DFT results

Calculations on intermetallic HfTiMoPd in P4mm with PBEsol yield a volume of 16.5 Å³ per atom. With optB88-vdW, we obtain for Ta2V2GeSi in P4mm a density of states within about 0.2 eV of the Fermi level of 0.574 states/eV per atom. Calculations on IrO3 (iridium oxide) in P6322 with r²SCAN yield a volume of 10.5 Å³ per atom. Calculations on InGaBP3 in Cm with r²SCAN (remark: without LO-TO splitting) yield a top optical phonon of 682 cm⁻¹. Calculations on InGa5P6 in P-4m2 (on the lattice of InGa5As6) with r²SCAN yield a computed smallest direct gap of 1.080 eV. With GW (G0W0 from r2SCAN), we obtain for KBeAs (potassium beryllium arsenide) in P-6m2 a computed smallest direct gap of 2.126 eV. Calculations on FeSi-type RuSi in P213 (+0.75% biaxial strain in the (001) plane) with HSE06 yield a density of 8.287 g/cm³, a mean distance to the nearest neighbour of 2.366 Å, a shortest distance from Ru to its first shell of neighbours of 2.366 Å, a longest distance from Ru to its first shell of neighbours of 2.881 Å and a strain normal to the (001) plane of -0.763 %. When unstrained RuSi (cubic, T^4, P213) is measured, the density is 8.3 g/cm³. Calculations on Hf2Zr4Ni3Ru3 in I4/mmm with PBEsol yield a bulk modulus of 176 GPa.